Simulation summary

the dissociation step *SiCl(CH3)2 → *SiClCH3 + *CH3 on the (111) facet of Ir was studied in rev-vdW-DF2, where its Si-C bond length in the transition state (breaking bond) equals 2.05 angstrom, its absolute value of the transition-state imaginary frequency, frozen slab equals 99 cm^-1, its net Bader charge on the adsorbate in the activated complex equals 0.59 e and its change in forward activation energy on including zero-point energy equals -0.03 eV.
Within rev-vdW-DF2, the reaction cyclo[CH(SiCl3)CHCHCHCH]* → (Cp)* + SiCl3* on Si-terminated C49-TiSi2(021) (axes a < c < b) (remark: a much lower path may exist; DFT didn't follow the whole path) is found to have a Si-C bond length in the transition state (breaking bond) of 2.38 angstrom, an absolute value of the transition-state imaginary frequency, frozen slab of 157 cm^-1, a net Bader charge on the adsorbate in the activated complex of -1.16 e and a change in forward activation energy on including zero-point energy of -0.10 eV.
decomposition of surface-bound cyclo[CH(SiH)CHCHCHCH] to surface cyclopentadienyl and surface SiH on TaSi$_{2}$(10$\bar{1}$2) terminated by Si was studied in rev-vdW-DF2, where its Si-C bond length in the transition state (breaking bond) equals 2.67 angstrom, its absolute value of the transition-state imaginary frequency, frozen slab equals 85 cm^-1, its net Bader charge on the adsorbate in the activated complex equals -0.64 e and its change in forward activation energy on including zero-point energy equals -0.01 eV.
Within rev-vdW-DF2, cyclo[CH(SiCl$_{2}$)CHCHCHCH]* ⟶ (Cp)* + SiCl$_{2}$* on NiSi(111) with mixed Ni/Si termination (remark: the barrier may be too low, as DFT didn't follow the whole path) is found to have a Si-C bond length in the transition state (breaking bond) of 2.60 angstrom, an absolute value of the transition-state imaginary frequency, frozen slab of 21 cm^-1, a net Bader charge on the adsorbate in the activated complex of -1.50 e and a change in forward activation energy on including zero-point energy of 0.01 eV.